DFT results

Ag$_{2}$SeBr$_{6}$ in Fm$\bar{3}$m, #225 by LDA -> mean electron effective mass 0.24 electron masses
Sn$_{2}$Pt$_{2}$S$_{7}$Se in P3m1, #156 by PBE+D3(BJ) -> calculated band gap 0.5 eV